Computed values

rVV10 predicts that PbH3BrClF [Pnma] has an enthalpy of formation of -0.22 eV atom⁻¹.

DFT-PBEsol gives trigonal SrSiV2O8 [#164] an enthalpy of formation of -2.70 eV atom⁻¹.

SevenNet-0 (machine-learned potential) predicts that cubic LiBa4Ta3O12 [#229] has an enthalpy of formation of -2.97 eV atom⁻¹.

DFT-HSE06 gives tetragonal TiFe3Al2 [#123] (remark: doubtful: it includes the strain energy of another functional's geometry) an enthalpy of formation of -0.01 eV atom⁻¹.

MACE-MPA-0+D3(BJ) (machine-learned potential) gives monoclinic ZrPtS4 [#12] an enthalpy of formation of -0.94 eV atom⁻¹.

PET-OMat-S (machine-learned potential) predicts that tetragonal Ti2Mn2Pt2AlGe [#115] has an enthalpy of formation of -0.57 eV atom⁻¹.

DFT-HSE06 gives PbGeAs2O8 [C2/m] an enthalpy of formation of -1.40 eV atom⁻¹.

DFT-PBEsol predicts that BaHf4O9 [Pmmn] (remark: doubtful: two programs disagree under PBEsol) has an enthalpy of formation of -3.52 eV atom⁻¹.